Calculated properties

r²SCAN+rVV10 gives wurtzite AlN with Li on 16.7% of the cation sites and P on 16.7% of the cation sites (stress-free, one quasi-random Al32Li8P8N48 cell, uniform polarization reversal through the layered hexagonal structure) an average displacement of the anions with respect to the cations of 1.160 Å and a path-averaged dynamical charge of the anion of -3.02 e.
r²SCAN+rVV10 gives polar orthorhombic (Pca21) ZrO2 with La on 6.25% of the cation sites and compensating vacancies on 1.56% of the O sites ((001) film at +2% biaxial strain, one quasi-random Zr30La2O63 cell, uniform polarization reversal through the tetragonal structure) an average displacement of the anions with respect to the cations of 0.425 Å and a path-averaged dynamical charge of the anion of -1.88 e.
r²SCAN+rVV10 gives HfO2 (polar orthorhombic, No. 29) doped with La and Nb on 6.25% and 6.25% of the cation sites respectively (ε = 0% (biaxial), (001) film, Hf28La2Nb2O64 SQS supercell, uniform P reversal, oxygen moving across the cation planes via a Pbcm structure) an average displacement of the anions with respect to the cations of 0.710 Å and a path-averaged dynamical charge of the anion of -2.03 e.
r²SCAN+rVV10 gives polar orthorhombic (Pca21) HfO2 with Sr on 6.25% of the cation sites and Mo on 6.25% of the cation sites (stress-free, one quasi-random Hf28Sr2Mo2O64 cell, uniform polarization reversal through the tetragonal structure) an average displacement of the anions with respect to the cations of 0.551 Å and a path-averaged dynamical charge of the anion of -1.96 e.
r²SCAN+rVV10 gives w-AlN with 8.33% As on the anion sublattice (zero stress, Al48N44As4 supercell, homogeneous polarization switching via the layered hexagonal phase) an average displacement of the anions with respect to the cations of 1.196 Å and a path-averaged dynamical charge of the anion of -2.91 e.
r²SCAN+rVV10 predicts that gallium-doped ZrO2 in the polar Pca2_1 phase, Ga on 6.25% of cation sites with compensating V_O on 1.56% of O sites (ε = -3% (biaxial), (001) film, Zr30Ga2O63 SQS supercell, uniform P reversal, oxygen moving across the cation planes via a Pbcm structure) has an average displacement of the anions with respect to the cations of 0.737 Å and a path-averaged dynamical charge of the anion of -1.93 e.
r²SCAN+rVV10 gives magnesium-doped HfO2 in the polar Pca2_1 phase, Mg on 6.25% of cation sites with compensating V_O on 3.12% of O sites (ε = 0% (biaxial), (111) film, Hf30Mg2O62 SQS supercell, uniform P reversal, oxygen moving across the cation planes via a Pbcm structure) an average displacement of the anions with respect to the cations of 0.735 Å and a path-averaged dynamical charge of the anion of -2.01 e.
r²SCAN+rVV10 predicts that HfO2 (polar orthorhombic, No. 29) doped with Al and Mo on 12.5% and 6.25% of the cation sites respectively (stress-free cell, one SQS of composition Hf26Al4Mo2O64, uniform +P to -P reversal, polar ↔ spacer layers) has an average displacement of the anions with respect to the cations of 0.364 Å and a path-averaged dynamical charge of the anion of -1.94 e.
r²SCAN+rVV10 predicts that ZrO2 (polar orthorhombic, No. 29) doped with Sr and Ta on 3.12% and 6.25% of the cation sites respectively (cell relaxed to zero stress, single Zr29Ta2SrO64 SQS, all units switched together via the tetragonal structure) has an average displacement of the anions with respect to the cations of 0.576 Å and a path-averaged dynamical charge of the anion of -1.97 e.
r²SCAN+rVV10 predicts that HfO2 (polar orthorhombic, No. 29) doped with Al on 6.25% of cation sites and H on 3.12% of anion sites (zero external stress, single Hf30Al2O62H2 SQS cell, concerted ferroelectric switching by O migration across the cation layers via Pbcm) has an average displacement of the anions with respect to the cations of 0.738 Å and a path-averaged dynamical charge of the anion of -2.04 e.
r²SCAN+rVV10 gives polar orthorhombic (Pca21) HfO2 with N on 1.56% of the anion sites and F on 1.56% of the anion sites (stress-free, Hf32O62NF cell, uniform polarization reversal with the polar and spacer layers swapping roles) an average displacement of the anions with respect to the cations of 0.566 Å and a path-averaged dynamical charge of the anion of -1.94 e.
r²SCAN+rVV10 predicts that wz-Al0.67Sc0.33N:Mg,Ti with 4.17% Mg and 4.17% Ti as percentages of all cation sites (zero stress, single Al28Sc16Ti2Mg2N48 SQS, homogeneous polarization switching via the nonpolar h-BN-like phase) has an average displacement of the anions with respect to the cations of 1.018 Å and a path-averaged dynamical charge of the anion of -3.05 e.